We ran scattering in proportion to the density of states in r2SCAN with spin-orbit coupling on Cs2TlSbBr6 (space group Fm-3m) (temperature: 300, doping: 18) and found that its Seebeck coefficient with 10¹⁸ electrons per cm³ at 300 K, with scattering in proportion to the density of states is -214 μV/K and its Seebeck coefficient with 10¹⁸ holes per cm³ at 300 K, with scattering in proportion to the density of states is 191 μV/K.
We ran scattering in proportion to the density of states in r2SCAN on PtI2 (space group Pnnm) (temperature: 300, doping: 18) and found that its Seebeck coefficient with 10¹⁸ electrons per cm³ at 300 K, with scattering in proportion to the density of states is -683 μV/K and its Seebeck coefficient with 10¹⁸ holes per cm³ at 300 K, with scattering in proportion to the density of states is 582 μV/K.
We ran scattering in proportion to the density of states in r2SCAN with spin-orbit coupling on SrCaSn (space group Pnma) (temperature: 300, doping: 18) and found that its Seebeck coefficient with 10¹⁸ electrons per cm³ at 300 K, with scattering in proportion to the density of states is -314 μV/K and its Seebeck coefficient with 10¹⁸ holes per cm³ at 300 K, with scattering in proportion to the density of states is 415 μV/K.
When Zn4P2Se (space group I-4m2) (temperature: 300, doping: 18) is calculated with scattering in proportion to the density of states in r2SCAN with spin-orbit coupling, the Seebeck coefficient with 10¹⁸ electrons per cm³ at 300 K, with scattering in proportion to the density of states is -200 μV/K and the Seebeck coefficient with 10¹⁸ holes per cm³ at 300 K, with scattering in proportion to the density of states is 363 μV/K.